According to r²SCAN + harmonic transition-state theory, an O vacancy near the interface of amorphous HfO2 on amorphous In3GaZn2O8 (6.3 Å into the amorphous In3GaZn2O8 from interface 2, total charge +2, reaction: H in the O vacancy + H on a nearby anion → the vacancy + H2) (remark: one path at one site in one model; only H's modes are counted, with one too many at the saddle; no tunnelling; not checked against measurements) has a kinetic isotope effect on the forward rate, hydrogen over deuterium (at 125 °C) of 1.9 and a kinetic isotope effect on the forward rate, hydrogen over deuterium (at 400 °C) of 1.3.
According to r²SCAN + harmonic transition-state theory, a near-interface O vacancy in HfO2/SiO2/strained Si0.75Ge0.25(001) (in-plane lattice constant of Si) (0.3 Å into the Si0.75Ge0.25 from interface 1, the upper (001) face of Si0.75Ge0.25 against SiO2, total charge 0, reaction: Si-Si + NH3 → Si-NH2 + H-Si) (remark: one path at one site in one model; only H's modes are counted; no tunnelling; not checked against measurements) has a kinetic isotope effect on the forward rate, hydrogen over deuterium (at 125 °C) of 5.5, a kinetic isotope effect on the forward rate, hydrogen over deuterium (at 400 °C) of 2.8, a kinetic isotope effect on the reverse rate, hydrogen over deuterium (at 125 °C) of 1.9 and a kinetic isotope effect on the reverse rate, hydrogen over deuterium (at 400 °C) of 1.6.
According to r²SCAN + harmonic transition-state theory, an O vacancy near the interface of amorphous Al2O3 on bixbyite In2O3(001) (5.2 Å into the amorphous Al2O3 from interface 1, total charge +1, reaction: H in the O vacancy → the vacancy + H on a nearby anion) (remark: one path at one site in one model; may include a change elsewhere in the stack; only H's modes are counted; no tunnelling; not checked against measurements) has a kinetic isotope effect on the forward rate, hydrogen over deuterium (at 125 °C) of 2.3 and a kinetic isotope effect on the forward rate, hydrogen over deuterium (at 400 °C) of 1.8.
According to r²SCAN + harmonic transition-state theory, a Si dangling bond (backed by two Si and one Ge, a centre of the Pb family) near the interface of SiO2 on pseudomorphic Si0.75Ge0.25(001) with the in-plane lattice constant of Si (0.9 Å into the Si0.75Ge0.25 from interface 1, total charge 0, reaction: Si-H → bare Si + H in a nearby bond) (remark: one path at one site in one model; more than one step, with one saddle converged; only H's modes are counted; no tunnelling; the same calculation in HSE06 missed its lab check) has a kinetic isotope effect on the forward rate, hydrogen over deuterium (at 125 °C) of 1.9 and a kinetic isotope effect on the forward rate, hydrogen over deuterium (at 400 °C) of 1.6.
At the r²SCAN + harmonic transition-state theory level, a regular O atom near the interface of amorphous SiO2 on β-Ga2O3(-201) (1.2 Å into the β-Ga2O3 from interface 2, total charge +1, reaction: O-H → H on another O, sought towards the channel's middle) (remark: one path at one site in one model; only H's modes are counted; no tunnelling; not checked against measurements) shows a kinetic isotope effect on the forward rate, hydrogen over deuterium (at 125 °C) of 3.5, a kinetic isotope effect on the forward rate, hydrogen over deuterium (at 400 °C) of 2.2, a kinetic isotope effect on the reverse rate, hydrogen over deuterium (at 125 °C) of 3.4 and a kinetic isotope effect on the reverse rate, hydrogen over deuterium (at 400 °C) of 2.2.
At the r²SCAN + harmonic transition-state theory level, a regular O atom near the interface of amorphous Al2O3 on ZnO(11-20) (0.5 Å into the amorphous Al2O3 from interface 1, total charge +1, reaction: O-H → H on another O, sought towards the channel's middle) (remark: one path at one site in one model; only H's modes are counted; no tunnelling; not checked against measurements) shows a kinetic isotope effect on the forward rate, hydrogen over deuterium (at 125 °C) of 4.1 and a kinetic isotope effect on the forward rate, hydrogen over deuterium (at 400 °C) of 2.5.
According to r²SCAN + harmonic transition-state theory, a Si dangling bond (backed by three Si, a model of the Pb1 centre) near the interface of (001) silicon with a Si4O5N2 overlayer (1.0 Å into the Si from interface 2, total charge 0, reaction: Si-H → bare Si + H on a nearby anion) (remark: one path at one site in one model; only H's modes are counted, with one too many at the saddle; no tunnelling; the same calculation in HSE06 missed its lab check) has a kinetic isotope effect on the forward rate, hydrogen over deuterium (at 125 °C) of 1.3 and a kinetic isotope effect on the forward rate, hydrogen over deuterium (at 400 °C) of 1.2.
According to r²SCAN + harmonic transition-state theory, near-interface Si dangling bond (back bonds: 2 Si, 1 O) in HfO2 on Si(001) (0.4 Å into the Si from interface 1, the upper (001) face of Si against HfO2, total charge 0, reaction: Si• + H2O → Si-OH + H) (remark: one path at one site in one model; the released atom ends up bonded, not free; only H's modes are counted, with one too many at the saddle; no tunnelling; not checked against measurements) has a kinetic isotope effect on the forward rate, hydrogen over deuterium (at 125 °C) of 2.6, a kinetic isotope effect on the forward rate, hydrogen over deuterium (at 400 °C) of 1.6, a kinetic isotope effect on the reverse rate, hydrogen over deuterium (at 125 °C) of 1.3 and a kinetic isotope effect on the reverse rate, hydrogen over deuterium (at 400 °C) of 1.1.